According to HISS, P_In near the Al₂O₃/In-terminated InP(001) interface (0.9 Å into the InP from interface 1, the upper cation-terminated (001) face of InP against Al2O3, at a site bonded to 2 O + 2 P) (remark: one site in one model; a metastable level in HSE06; includes a wider rearrangement of the stack; a charge may be bound only by the small cell; the same calculation in HSE06 missed its lab check) has a transition level above valence band of InP (+1/0) of 1.04 eV.

At the ωB97M-V/SMD//B3LYP-D4 level, the second intermediate in the aqueous cleavage of the Si-Si bond of SiH3-SiH3 (a cluster model of silicon) by OH⁻ (4 further explicit waters, etchant at 1 mol/L, associative path; at this point: with the bond broken and a new group on the center) shows an intrinsic atomic orbital charge on the central Si of 1.01 e, an intrinsic atomic orbital charge on the leaving Si of -0.23 e and a Si-O Wiberg bond order (new bond) of 0.75.